Relaxed structures from a DFT study of interstitial Ni in BiSbTe3 (P2/m)

They can include metastable forms and reference structures, such as a clean host or a free molecule. Learned potentials proposed many of the starting structures, and made any amorphous part.

A periodic cell (Bi10NiSb10Te30, charge +4), relaxed in r2SCAN+rVV10:
51
Lattice="-7.5259 8.6777 0.0044 5.0161 4.3389 10.3884 2.5098 8.6777 -10.3928" pbc="T T T"
Sb 1.344 10.958 -8.321
Bi -2.475 12.995 -8.341
Te 0.173 8.48 -6.68
Te 3.729 10.883 -6.584
Te 0.082 13.011 -6.647
Te -3.955 15.196 -6.618
Ni 1.281 6.533 -5.184
Te -1.253 10.899 -3.768
Te -1.18 15.191 -3.797
Te -1.067 6.525 -3.748
Te 2.324 8.494 -3.653
Te 2.403 13.003 -3.731
Te -5.17 13.249 -3.694
Sb 1.123 10.892 -2.06
Bi 5.017 12.979 -2.055
Sb 1.306 15.187 -2.08
Bi -2.526 8.708 -2.026
Sb -6.347 10.761 -2.047
Bi -2.521 13.095 -2.026
Bi -2.42 17.326 -2.038
Sb 1.243 6.536 -1.727
Te -7.481 8.781 -0.079
Te 0.032 17.34 -0.053
Te -3.762 6.521 0.018
Te 3.751 6.538 0.04
Te -3.759 10.827 0.033
Te 3.778 10.84 -0.017
Te 0.011 12.995 -0.012
Te 3.746 15.225 -0.004
Te -0.043 4.268 0.101
Te -0.033 8.703 0.068
Sb 6.292 10.86 1.748
Bi 2.434 8.736 2.047
Bi 2.521 12.965 2.041
Bi 2.522 4.392 2.063
Sb -1.285 6.558 2.053
Bi -5.031 8.759 2.054
Sb -1.29 10.887 2.1
Sb -1.128 15.208 2.115
Te 5.201 8.86 3.673
Te 1.215 6.522 3.778
Te -2.465 8.674 3.764
Te 1.183 10.867 3.816
Te -2.411 13.052 3.757
Te 1.268 15.157 3.8
Te 3.801 6.497 6.601
Te -0.038 8.707 6.641
Te -3.714 10.852 6.633
Te -0.077 13.038 6.668
Bi 2.535 8.636 8.37
Sb -1.205 10.818 8.37

A periodic cell (Bi10NiSb10Te30, charge +1, atomic moments summing to 0.9 μB), relaxed in r2SCAN+rVV10:
51
Lattice="-7.5259 8.6777 0.0044 5.0161 4.3389 10.3884 2.5098 8.6777 -10.3928" pbc="T T T"
Bi -2.51 13.007 -8.373
Sb 1.295 10.884 -8.338
Te 0.125 8.558 -6.685
Te 0.085 13.018 -6.685
Te 3.728 10.882 -6.589
Te -3.911 15.202 -6.613
Ni 1.269 6.53 -5.18
Te -1.097 6.517 -3.75
Te -1.2 15.174 -3.765
Te 2.377 8.595 -3.682
Te -1.221 10.874 -3.743
Te 2.413 13.026 -3.686
Te -5.134 13.162 -3.676
Bi -2.5 8.709 -2.003
Sb -6.3 10.833 -2.037
Sb 1.18 10.851 -1.998
Bi -2.486 13.044 -1.991
Bi 5.022 12.995 -2.042
Sb 1.267 15.196 -2.015
Bi -2.471 17.315 -2.046
Sb 1.254 6.506 -1.817
Te 0.011 0.042 -0.018
Te -0.005 4.317 0.043
Te -3.759 6.523 0.012
Te 3.78 6.528 0.03
Te -0.004 8.706 0.046
Te -3.766 10.816 0.002
Te 3.757 10.85 -0.014
Te 0.005 13.024 0.002
Te 3.772 15.238 0.014
Te 0.008 17.352 -0.027
Sb 6.285 10.884 1.835
Sb -1.261 6.527 2.004
Sb -1.258 10.866 2.034
Bi 2.495 13.01 2.007
Sb -1.181 15.23 2.049
Bi 2.512 4.38 2.059
Bi -5.049 8.736 2.051
Bi 2.473 8.737 2.055
Te -2.433 8.673 3.713
Te 5.152 8.779 3.699
Te -2.406 13.035 3.715
Te 1.218 6.528 3.772
Te 1.203 10.88 3.784
Te 1.231 15.185 3.769
Te 3.803 6.492 6.609
Te -3.724 10.851 6.644
Te -0.069 8.71 6.702
Te -0.074 13.034 6.703
Bi 2.549 8.646 8.363
Sb -1.245 10.849 8.411

A periodic cell (Bi10NiSb10Te30, charge +3, atomic moments summing to 2.3 μB), relaxed in r2SCAN+rVV10:
51
Lattice="-7.5259 8.6777 0.0044 5.0161 4.3389 10.3884 2.5098 8.6777 -10.3928" pbc="T T T"
Sb 1.352 10.93 -8.353
Bi -2.491 12.985 -8.375
Te 0.149 8.542 -6.688
Te 0.087 13.006 -6.674
Te 3.743 10.879 -6.578
Te -3.915 15.195 -6.636
Ni 1.271 6.533 -5.178
Te -1.234 10.89 -3.762
Te -1.18 15.192 -3.782
Te -1.089 6.527 -3.73
Te 2.405 13.014 -3.704
Te -5.156 13.182 -3.675
Te 2.366 8.582 -3.648
Bi 5.018 12.973 -2.073
Bi -2.518 8.733 -2.004
Sb -6.355 10.781 -2.015
Sb 1.148 10.878 -1.999
Bi -2.492 13.085 -2.028
Sb 1.288 15.19 -2.033
Bi -2.441 17.321 -2.048
Sb 1.257 6.525 -1.783
Te -7.499 8.736 -0.051
Te -3.76 6.522 0.014
Te 3.774 6.531 0.035
Te -3.762 10.83 0.012
Te 3.759 10.849 -0.014
Te 0.006 13.025 0.003
Te 3.771 15.224 0.006
Te 0.019 17.354 -0.04
Te -0.02 4.304 0.078
Te -0.016 8.71 0.064
Sb 6.282 10.86 1.804
Sb -1.28 6.539 2.037
Bi -5.036 8.753 2.039
Bi 2.497 12.966 2.044
Bi 2.516 4.399 2.086
Bi 2.437 8.729 2.054
Sb -1.278 10.87 2.054
Sb -1.153 15.207 2.068
Te -2.452 8.677 3.729
Te 5.159 8.795 3.664
Te -2.401 13.049 3.733
Te 1.212 6.528 3.789
Te 1.185 10.863 3.797
Te 1.25 15.171 3.782
Te 3.791 6.497 6.595
Te -3.716 10.846 6.613
Te -0.049 8.704 6.682
Te -0.079 13.046 6.692
Bi 2.537 8.628 8.375
Sb -1.227 10.831 8.38

A periodic cell (Bi10NiSb10Te30, charge +4), relaxed in r2SCAN+rVV10:
51
Lattice="-7.5259 8.6777 0.0044 5.0161 4.3389 10.3884 2.5098 8.6777 -10.3928" pbc="T T T"
Te 2.445 8.727 -10.362
Bi -2.548 13.072 -8.321
Sb 1.217 10.929 -8.246
Te 0.024 8.681 -6.634
Te 3.675 10.858 -6.566
Te 0.045 13.053 -6.609
Te -3.846 15.211 -6.597
Te -1.14 6.561 -3.924
Te -1.213 10.818 -3.819
Te -1.208 15.206 -3.769
Te 2.434 8.664 -3.696
Te 2.376 13.01 -3.695
Te -5.142 13.051 -3.683
Bi -2.531 8.621 -2.069
Bi -2.512 12.94 -2.137
Sb 1.231 10.793 -2.025
Bi 4.96 13.05 -2.032
Bi -2.485 17.374 -2.037
Sb 1.352 6.56 -1.901
Sb -6.376 11.004 -1.921
Sb 1.151 15.051 -1.932
Te 0.011 13.095 -0.09
Te -0.009 4.261 -0.036
Te -3.786 6.531 0.029
Te 3.729 6.475 -0.016
Te -0.022 8.633 -0.013
Te -3.752 10.867 0.002
Te 3.737 10.863 -0.001
Te 3.757 15.247 -0.007
Te -0.045 17.367 0.055
Bi 2.521 8.609 1.954
Bi -5.14 8.706 2.038
Sb 6.228 10.867 2.034
Bi 2.537 13.121 1.984
Bi 2.452 4.338 2.059
Sb -1.266 6.614 2.122
Sb -1.374 10.884 2.07
Sb -1.221 15.247 2.074
Te -2.474 8.723 3.739
Te 5.068 8.653 3.702
Te 1.218 10.872 3.673
Te -2.454 13.004 3.737
Te 1.193 6.535 3.816
Te 1.174 15.196 3.804
Ni 1.386 10.945 6.128
Te 3.795 6.549 6.635
Te -0.092 8.998 6.633
Te -3.739 10.886 6.679
Te -0.143 12.854 6.657
Bi 2.445 8.739 8.3
Sb -1.404 10.918 8.592

A periodic cell (Bi10NiSb10Te30, charge +4), relaxed in r2SCAN+rVV10:
51
Lattice="-7.5259 8.6777 0.0044 5.0161 4.3389 10.3884 2.5098 8.6777 -10.3928" pbc="T T T"
Sb 1.247 10.783 -8.613
Bi -2.494 12.93 -8.311
Te 0.165 8.831 -6.707
Te 3.58 10.82 -6.598
Te 0.138 12.772 -6.635
Te -3.787 15.139 -6.61
Ni 1.172 10.768 -5.199
Te -1.225 6.461 -3.785
Te -1.069 10.829 -3.793
Te -1.261 15.209 -3.791
Te 2.34 8.848 -3.699
Te 2.357 12.894 -3.682
Te -5.101 13.037 -3.71
Sb 1.155 15.122 -2.113
Sb 1.149 6.391 -2.025
Bi -2.501 8.573 -2.032
Sb -6.261 10.791 -2.036
Bi 5.071 12.957 -2.029
Bi -2.541 13.055 -2.024
Bi -2.51 17.396 -2.018
Sb 1.235 10.818 -1.799
Te 0.036 4.389 -0.06
Te -3.756 6.535 -0.015
Te -3.762 10.838 0.01
Te 3.745 10.85 0.012
Te -3.739 15.136 0.008
Te 3.763 15.157 -0.017
Te -0.042 8.581 0.106
Te -0.026 13.046 0.074
Te -0.019 17.426 0.06
Bi 2.465 4.361 2.037
Bi -5.03 8.656 2.046
Sb 6.383 10.766 2.038
Sb -1.318 10.874 2.032
Sb -1.184 6.585 2.053
Bi 2.487 8.733 2.092
Bi 2.403 13.037 2.075
Sb -1.312 15.156 2.082
Te -2.442 8.656 3.727
Te 5.126 8.699 3.733
Te 1.218 6.519 3.797
Te 1.187 10.844 3.791
Te -2.481 12.991 3.765
Te 1.172 15.177 3.816
Te 3.8 6.498 6.621
Te -3.706 10.829 6.589
Te -0.093 8.651 6.65
Te -0.045 13.015 6.65
Sb -1.243 10.795 8.3
Bi 2.485 8.62 8.353
Te -2.485 13.009 10.347

A periodic cell (Bi10NiSb10Te30, charge +4, atomic moments summing to 1.6 μB), relaxed in r2SCAN+rVV10 with forces of up to 0.17 eV/Å left:
51
Lattice="-7.5259 8.6777 0.0044 5.0161 4.3389 10.3884 2.5098 8.6777 -10.3928" pbc="T T T"
Sb 1.23 10.91 -8.264
Bi -2.544 13.07 -8.328
Te 0.04 8.678 -6.658
Te 3.685 10.855 -6.566
Te 0.052 13.033 -6.623
Te -3.854 15.205 -6.601
Te -1.171 6.548 -3.845
Te -1.227 10.838 -3.822
Te -1.204 15.204 -3.78
Te 2.43 8.688 -3.69
Te 2.374 13.017 -3.685
Te -5.144 13.056 -3.671
Bi -2.532 8.675 -2.059
Bi -2.51 12.964 -2.127
Bi 4.974 13.036 -2.053
Bi -2.476 17.377 -2.053
Sb 1.227 10.8 -2.022
Sb 1.358 6.558 -1.891
Sb -6.397 11.022 -1.858
Sb 1.159 15.052 -1.916
Te -0.004 13.098 -0.061
Te -0.02 4.31 -0.025
Te -3.793 6.53 0.029
Te 3.75 6.489 -0.006
Te -0.041 8.672 0.017
Te -3.777 10.875 -0.002
Te 3.73 10.859 -0.004
Te 7.471 13.024 0.018
Te 3.764 15.238 0.002
Te -0.033 17.371 0.035
Bi 2.512 8.602 1.967
Bi -5.132 8.7 2.029
Sb 6.233 10.867 2.021
Bi 2.534 13.14 1.974
Bi 2.45 4.344 2.065
Sb -1.278 6.62 2.117
Sb -1.387 10.881 2.057
Sb -1.215 15.242 2.09
Te 1.202 10.866 3.627
Te -2.482 8.719 3.746
Te 5.07 8.665 3.724
Te 1.19 6.516 3.803
Te -2.463 13.029 3.751
Te 1.192 15.192 3.811
Ni 1.339 10.903 6.102
Te 3.792 6.548 6.637
Te -0.094 8.877 6.634
Te -3.729 10.89 6.648
Te -0.108 12.903 6.648
Bi 2.457 8.717 8.295
Sb -1.345 10.897 8.53

A periodic cell (Bi10NiSb10Te30, charge +4, atomic moments summing to 2.9 μB), relaxed in r2SCAN+rVV10 with forces of up to 0.23 eV/Å left:
51
Lattice="-7.5259 8.6777 0.0044 5.0161 4.3389 10.3884 2.5098 8.6777 -10.3928" pbc="T T T"
Sb 1.227 10.896 -8.289
Bi -2.546 13.079 -8.345
Te 0.046 8.68 -6.667
Te 3.686 10.866 -6.587
Te 0.045 13.039 -6.648
Te -3.85 15.211 -6.605
Te -1.257 6.502 -3.838
Te -1.218 10.833 -3.813
Te -1.207 15.195 -3.783
Te 2.408 8.7 -3.692
Te 2.365 13.011 -3.682
Te -5.153 13.068 -3.656
Bi -2.525 8.677 -2.058
Bi -2.508 12.966 -2.133
Bi 4.974 13.03 -2.06
Bi -2.479 17.372 -2.078
Sb 1.234 10.819 -2.009
Sb 1.362 6.576 -1.885
Sb -6.401 11.023 -1.857
Sb 1.15 15.062 -1.897
Te 3.724 6.499 -0.065
Te -0.024 13.077 -0.056
Te 0.001 4.322 -0.015
Te -3.781 6.538 0.041
Te -0.039 8.692 0.023
Te -3.772 10.864 -0.005
Te 3.726 10.853 -0.003
Te 7.474 13.026 0.032
Te 3.741 15.227 0.001
Te -0.044 17.383 -0.007
Bi 2.531 8.596 1.959
Bi -5.115 8.705 2.027
Sb -1.384 10.872 2.031
Sb 6.234 10.877 2.03
Bi 2.55 13.119 1.952
Bi 2.457 4.337 2.067
Sb -1.277 6.604 2.113
Sb -1.176 15.226 2.153
Te 1.203 10.862 3.605
Te -2.46 8.713 3.738
Te 5.083 8.66 3.725
Te -2.454 13.026 3.749
Te 1.195 6.512 3.794
Te 1.226 15.196 3.819
Ni 1.26 10.923 6.095
Te -0.114 12.962 6.636
Te 3.782 6.553 6.655
Te -0.084 8.849 6.674
Te -3.701 10.896 6.658
Bi 2.468 8.699 8.364
Sb -1.329 10.897 8.556

A periodic cell (Bi10NiSb10Te30, charge +3, atomic moments summing to 2.2 μB), relaxed in r2SCAN+rVV10 with forces of up to 0.13 eV/Å left:
51
Lattice="-7.5259 8.6777 0.0044 5.0161 4.3389 10.3884 2.5098 8.6777 -10.3928" pbc="T T T"
Sb 1.257 10.871 -8.449
Bi -2.49 13.031 -8.355
Te 0.092 8.68 -6.725
Te 0.101 13.014 -6.722
Te 3.679 10.829 -6.647
Te -3.81 15.203 -6.65
Te -1.203 15.204 -3.852
Te -1.252 6.533 -3.801
Te 2.416 8.704 -3.768
Te -1.21 10.827 -3.819
Te 2.465 13.005 -3.793
Te -5.119 13.034 -3.726
Sb 1.306 15.159 -2.175
Sb 1.184 6.478 -2.115
Sb 1.285 10.818 -2.112
Bi -2.478 12.993 -2.101
Bi 5.049 12.995 -2.05
Bi -2.468 17.332 -2.105
Bi -2.505 8.699 -2.014
Sb -6.299 10.845 -2
Te 0.018 4.353 -0.026
Te -3.782 6.495 0.005
Te 3.659 6.513 -0.033
Te 0.002 8.741 0.019
Te 3.739 10.844 -0.01
Te -3.753 10.887 -0.024
Te -0.008 13.103 -0.023
Te 3.752 15.184 -0.036
Te 0.008 17.298 -0.009
Te -0.019 21.662 -0.013
Ni -1.381 15.209 0.196
Sb -1.246 6.548 1.975
Bi -5.033 8.696 2.006
Sb -1.256 10.855 1.98
Sb 6.278 10.875 1.976
Bi 2.519 13.017 2.002
Bi 2.455 4.346 2.075
Bi 2.464 8.72 2.05
Sb -1.259 15.174 2.648
Te -2.423 8.675 3.67
Te 1.188 6.512 3.768
Te 5.042 8.767 3.843
Te 1.193 10.864 3.756
Te -2.513 12.886 3.879
Te 1.337 15.169 3.921
Te 3.797 6.515 6.623
Te -0.046 8.711 6.61
Te -3.717 10.855 6.573
Te -0.073 13.019 6.7
Bi 2.518 8.664 8.346
Sb -1.247 10.83 8.29

A periodic cell (Bi10NiSb10Te30, charge +2, atomic moments summing to 1.5 μB), relaxed in r2SCAN+rVV10 with forces of up to 0.10 eV/Å left:
51
Lattice="-7.5259 8.6777 0.0044 5.0161 4.3389 10.3884 2.5098 8.6777 -10.3928" pbc="T T T"
Sb 1.368 10.967 -8.319
Bi -2.52 13.014 -8.331
Te 0.069 8.622 -6.651
Te 0.087 12.996 -6.677
Te 3.767 10.819 -6.596
Te -3.716 15.177 -6.568
Te -1.21 6.493 -3.762
Te 2.401 12.988 -3.75
Te -1.204 15.175 -3.767
Te 2.412 8.651 -3.677
Te -1.191 10.835 -3.744
Te -5.095 13.026 -3.714
Bi 5.055 12.991 -2.201
Sb -6.268 10.83 -2.067
Sb 1.241 6.486 -2.011
Bi -2.489 8.645 -2.017
Sb 1.233 10.869 -2.017
Bi -2.502 12.998 -2.008
Sb 1.235 15.142 -1.988
Bi -2.46 17.344 -2.049
Te -0.003 4.276 0.012
Te -3.781 6.47 -0.015
Te 3.767 6.52 0.007
Te 0.005 8.65 0
Te -3.774 10.838 -0.005
Te 3.849 10.962 0.034
Te -0.007 13.004 -0.014
Te 3.774 15.101 -0.022
Te 0.03 17.311 -0.037
Ni 5.218 13.13 1.121
Bi 2.525 4.359 2.028
Sb -1.239 6.548 1.955
Bi -5.004 8.662 2.033
Sb -1.245 10.866 1.997
Sb -1.261 15.227 2.021
Bi 2.495 8.707 2.064
Sb 6.35 10.841 2.054
Bi 2.408 13.036 2.133
Te 1.203 6.516 3.738
Te -2.413 8.647 3.674
Te 5.076 8.626 3.725
Te -2.417 12.999 3.693
Te 1.163 10.805 3.815
Te 1.174 15.218 3.825
Te -3.696 10.791 6.546
Te 3.833 6.528 6.551
Te -0.063 8.624 6.674
Te -0.065 12.998 6.669
Bi 2.544 8.633 8.339
Sb -1.248 10.773 8.326
Te -2.493 12.964 10.329

A periodic cell (Bi10NiSb10Te30, charge +2, atomic moments summing to 1.5 μB), relaxed in r2SCAN+rVV10 with forces of up to 0.10 eV/Å left:
51
Lattice="-7.5259 8.6777 0.0044 5.0161 4.3389 10.3884 2.5098 8.6777 -10.3928" pbc="T T T"
Sb 1.278 10.86 -8.373
Bi -2.517 13.035 -8.409
Te 0.1 8.672 -6.716
Te 0.093 13.019 -6.724
Te 3.72 10.822 -6.602
Te -3.792 15.171 -6.645
Te -1.268 6.512 -3.859
Te -1.17 10.8 -3.859
Te -1.142 15.212 -3.856
Te 2.455 8.741 -3.762
Te -5.086 13.092 -3.756
Te 2.432 13.031 -3.741
Bi -2.401 12.986 -2.166
Sb 1.206 6.523 -2.113
Bi -2.474 8.66 -2.087
Sb -6.391 10.65 -2.105
Bi 5 12.973 -2.071
Bi -2.487 17.31 -2.105
Sb 1.26 10.815 -2.05
Sb 1.269 15.166 -2.049
Ni -5.139 12.696 -1.149
Te -7.489 8.724 -0.064
Te 3.782 10.832 -0.057
Te -3.843 15.048 -0.086
Te 0.046 4.377 -0.016
Te -3.723 6.526 -0.015
Te -0.005 8.729 -0.007
Te -3.715 10.873 0.031
Te 0.024 13.02 -0.006
Te 3.797 15.183 -0.037
Te 0.009 17.371 -0.039
Sb -1.244 6.573 2.022
Bi -5.034 8.701 2.029
Bi 2.479 8.676 2.003
Sb 6.3 10.847 1.987
Sb -1.199 10.894 1.963
Bi 2.526 13.031 1.975
Sb -1.215 15.157 1.966
Bi 2.504 4.351 2.15
Te 5.133 8.7 3.632
Te -2.418 8.702 3.683
Te 1.244 10.846 3.73
Te -2.378 13.041 3.712
Te 1.207 15.187 3.708
Te 1.221 6.554 3.799
Te 3.78 6.512 6.552
Te -3.704 10.815 6.608
Te -0.06 12.996 6.637
Te -0.072 8.689 6.673
Bi 2.531 8.682 8.326
Sb -1.26 10.781 8.389

A periodic cell (Bi10NiSb10Te30, charge +1, atomic moments summing to 0.8 μB), relaxed in r2SCAN+rVV10 with forces of up to 0.19 eV/Å left:
51
Lattice="-7.5259 8.6777 0.0044 5.0161 4.3389 10.3884 2.5098 8.6777 -10.3928" pbc="T T T"
Sb 1.246 10.867 -8.411
Bi -2.552 13.021 -8.337
Te 0.094 8.676 -6.74
Te 3.701 10.88 -6.646
Te 0.021 12.911 -6.594
Te -3.815 15.214 -6.644
Te -1.218 6.526 -3.858
Te -1.216 10.85 -3.797
Te -5.086 13.017 -3.756
Te -1.228 15.194 -3.768
Te 2.438 8.715 -3.741
Te 2.419 13.037 -3.71
Sb 1.237 6.47 -2.087
Bi -2.484 8.653 -2.073
Sb -6.259 10.816 -2.088
Sb 1.248 10.842 -2.084
Bi -2.502 13.001 -2.044
Bi 5.019 13.023 -2.028
Sb 1.219 15.179 -2.006
Bi -2.516 17.347 -2.031
Te 0.003 0.031 -0.01
Te 0 4.38 -0.043
Te -3.818 6.512 -0.006
Te 3.737 6.52 -0.029
Ni -1.304 6.567 -0.008
Te 0.036 8.701 -0.004
Te 3.749 10.846 -0.01
Te -3.774 10.858 -0.01
Te -0.015 13.026 -0.016
Te 3.762 15.227 -0.023
Te 0.011 17.377 -0.022
Sb 6.285 10.877 1.949
Sb -1.249 15.206 1.944
Bi 2.508 4.365 2.013
Bi -5.058 8.733 2.04
Sb -1.273 10.887 2.007
Bi 2.489 13.049 2.002
Bi 2.538 8.712 2.056
Sb -1.267 6.542 2.452
Te 5.133 8.695 3.671
Te 1.211 10.88 3.745
Te -2.429 13.056 3.667
Te 1.185 15.185 3.742
Te -2.492 8.812 3.802
Te 1.328 6.519 3.869
Te 3.805 6.48 6.583
Te -3.754 10.872 6.622
Te -0.103 13.029 6.641
Te -0.111 8.686 6.654
Bi 2.533 8.666 8.283
Sb -1.306 10.827 8.31

A periodic cell (Bi10NiSb10Te30, charge +1, atomic moments summing to 0.8 μB), relaxed in r2SCAN+rVV10 with forces of up to 0.14 eV/Å left:
51
Lattice="-7.5259 8.6777 0.0044 5.0161 4.3389 10.3884 2.5098 8.6777 -10.3928" pbc="T T T"
Te -4.985 17.355 -10.341
Sb 1.287 10.752 -8.449
Bi -2.503 13.061 -8.334
Te 0.135 8.667 -6.669
Te 0.145 13.071 -6.716
Te 3.774 10.82 -6.643
Te -3.801 15.214 -6.625
Ni 0.164 13.431 -4.22
Te -1.505 15.217 -3.965
Te -1.084 10.978 -3.762
Te 2.548 12.804 -3.766
Te -1.186 6.511 -3.742
Te -5.096 13.008 -3.656
Te 2.467 8.656 -3.634
Sb 1.169 14.972 -2.347
Sb 1.235 6.473 -1.956
Bi -2.483 8.665 -2.018
Sb -6.231 10.851 -1.978
Bi -2.494 13.053 -2.004
Sb 1.307 10.767 -1.944
Bi 5.176 13.057 -1.932
Bi -2.488 17.424 -1.892
Te 0.017 4.334 0.016
Te -3.705 6.527 -0.022
Te 0.039 8.675 0.005
Te 3.804 10.837 0.019
Te -3.728 10.872 0.006
Te 0.05 13.022 0.016
Te -3.728 15.205 0.044
Te 3.794 15.193 0.027
Te 0.056 17.372 0.027
Sb -1.187 6.599 2.028
Sb 6.327 10.813 1.965
Sb -1.177 10.934 1.994
Sb -1.217 15.197 1.989
Bi 2.507 4.337 2.053
Bi -4.929 8.716 2.066
Bi 2.531 8.7 2.091
Bi 2.534 13.096 2.108
Te -2.374 8.705 3.735
Te 5.145 8.658 3.704
Te -2.383 13.022 3.703
Te 1.235 6.502 3.802
Te 1.245 10.88 3.789
Te 1.25 15.227 3.803
Te 3.857 6.504 6.644
Te -0.052 8.669 6.629
Te -3.686 10.858 6.682
Te -0.04 13.037 6.702
Sb -1.209 10.748 8.331
Bi 2.538 8.65 8.385

A periodic cell (Bi10NiSb10Te30), relaxed in r2SCAN+rVV10:
51
Lattice="-7.5259 8.6777 0.0044 5.0161 4.3389 10.3884 2.5098 8.6777 -10.3928" pbc="T T T"
Ni -3.95 15.112 -9.165
Sb 1.29 10.857 -8.39
Bi -2.482 12.961 -8.299
Te 0.085 8.731 -6.67
Te 0.163 12.999 -6.686
Te 3.717 10.902 -6.628
Te -3.735 15.21 -6.61
Te -1.232 6.512 -3.777
Te -1.291 10.841 -3.785
Te -1.209 15.195 -3.791
Te 2.392 8.705 -3.709
Te -5.125 13.039 -3.692
Te 2.404 13.037 -3.692
Bi -2.534 8.675 -2.058
Bi 5.027 13.009 -2.051
Bi -2.513 17.363 -2.089
Sb 1.22 6.507 -2.012
Sb -6.287 10.845 -2.032
Sb 1.215 10.845 -1.999
Bi -2.503 13.015 -2.043
Sb 1.26 15.186 -2.035
Te 3.685 10.865 -0.074
Te -0.019 4.349 -0.032
Te -3.919 6.494 0.001
Te 3.763 6.537 -0.031
Te -0.035 8.685 -0.027
Te -3.763 10.871 -0.041
Te 0.009 13.044 -0.03
Te 3.774 15.17 -0.048
Te -0.004 17.397 -0.041
Te 0.022 21.636 -0.031
Bi 2.491 4.369 1.988
Sb -1.25 6.528 1.981
Bi 2.505 8.7 1.995
Sb -1.227 10.879 1.974
Sb 6.17 10.869 1.968
Bi 2.497 13.065 2.045
Sb -1.252 15.223 1.985
Bi -4.974 8.742 2.088
Te 1.189 6.528 3.704
Te 5.08 8.628 3.702
Te -2.347 8.69 3.709
Te 1.23 10.863 3.735
Te -2.438 13.015 3.655
Te 1.153 15.158 3.797
Te -3.783 10.855 6.529
Te 3.776 6.522 6.611
Te -0.073 8.668 6.613
Te -0.105 13.065 6.631
Sb -1.3 10.828 8.238
Bi 2.488 8.667 8.336

A periodic cell (Bi10NiSb10Te30), relaxed in r2SCAN+rVV10 with forces of up to 0.14 eV/Å left:
51
Lattice="-7.5259 8.6777 0.0044 5.0161 4.3389 10.3884 2.5098 8.6777 -10.3928" pbc="T T T"
Sb 1.247 10.866 -8.328
Bi -2.553 13.08 -8.348
Te 0.05 8.669 -6.671
Te 0.097 13.009 -6.665
Te 3.701 10.841 -6.613
Te -3.839 15.177 -6.552
Te -1.234 6.469 -3.765
Te -1.212 10.849 -3.775
Te -1.235 15.157 -3.76
Te -1.354 19.485 -3.842
Te 2.365 8.65 -3.693
Te -5.147 13 -3.676
Te 2.403 12.985 -3.686
Bi -2.51 8.654 -2.067
Sb 1.217 6.464 -1.979
Sb -6.296 10.799 -1.997
Sb 1.212 10.817 -1.96
Bi -2.519 12.969 -2.035
Bi 4.978 12.98 -2.027
Sb 1.232 15.132 -1.987
Bi -2.562 17.311 -2.046
Te -0.02 4.302 -0.006
Te -3.705 6.494 -0.018
Te 3.734 6.486 -0.007
Te -0.024 8.658 -0.011
Te -3.788 10.797 0.003
Te 3.74 10.828 0.001
Te -0.022 12.994 -0.011
Te 7.492 12.973 0.017
Te 3.732 15.185 0.002
Te -0.05 17.294 0.015
Ni 1.313 19.39 0.072
Bi 2.487 4.309 2.011
Bi -5.078 8.628 2.034
Bi 2.504 8.676 2.015
Sb -1.25 10.826 1.979
Sb 6.304 10.856 1.99
Bi 2.48 13.033 2.041
Sb -1.207 6.516 2.068
Sb -1.276 15.174 2.087
Te 5.062 8.632 3.723
Te -2.429 8.658 3.706
Te 1.196 10.832 3.748
Te -2.445 12.952 3.704
Te 1.233 6.483 3.766
Te 1.186 15.178 3.785
Te 3.801 6.448 6.635
Te -0.062 8.55 6.626
Te -0.049 13.089 6.601
Sb -1.289 10.796 8.048
Bi 2.501 8.623 8.36

A periodic cell (Bi10NiSb10Te30, charge +3, atomic moments summing to 2.2 μB), relaxed in r2SCAN+rVV10 with forces of up to 0.18 eV/Å left:
51
Lattice="-7.5259 8.6777 0.0044 5.0161 4.3389 10.3884 2.5098 8.6777 -10.3928" pbc="T T T"
Sb 1.239 10.9 -8.285
Bi -2.542 13.074 -8.337
Te 0.047 8.692 -6.667
Te 3.695 10.861 -6.575
Te 0.056 13.032 -6.639
Te -3.844 15.214 -6.605
Te -1.17 6.524 -3.819
Te -1.231 10.832 -3.808
Te -1.21 15.197 -3.775
Te 2.418 8.691 -3.688
Te 2.37 13.025 -3.679
Te -5.146 13.055 -3.664
Bi -2.536 8.671 -2.056
Bi -2.515 12.965 -2.117
Bi 4.971 13.032 -2.052
Sb 1.223 10.809 -2.01
Bi -2.487 17.369 -2.05
Sb 1.352 6.556 -1.881
Sb 1.149 15.057 -1.9
Sb -6.399 11.023 -1.846
Te -0.008 13.078 -0.054
Te -0.015 4.327 -0.028
Te -3.792 6.532 0.029
Te -0.041 8.681 0.011
Te -3.777 10.868 -0.004
Te 3.731 10.864 0.001
Te 7.472 13.038 0.022
Te -3.77 15.166 0.002
Te 3.759 15.239 0.002
Te -0.036 17.362 0.034
Bi 2.51 8.61 1.96
Bi -5.12 8.703 2.02
Sb -1.376 10.879 2.048
Sb 6.238 10.876 2.024
Bi 2.535 13.14 1.966
Bi 2.46 4.35 2.058
Sb -1.272 6.603 2.106
Sb -1.214 15.245 2.084
Te 1.21 10.879 3.612
Te -2.469 8.709 3.732
Te 5.07 8.675 3.711
Te -2.464 13.028 3.743
Te 1.198 6.52 3.794
Te 1.197 15.205 3.801
Ni 1.333 10.9 6.107
Te 3.79 6.543 6.648
Te -0.108 8.865 6.65
Te -3.737 10.879 6.654
Te -0.12 12.903 6.652
Bi 2.449 8.707 8.308
Sb -1.347 10.894 8.533
